| Compound | Symmetry | Theory | DOS within ~0.4 eV of EF [states/eV per atom] |
|---|---|---|---|
| Zr4NiP | P4/mcc | r2SCAN+rVV10+SOC | 0.848 |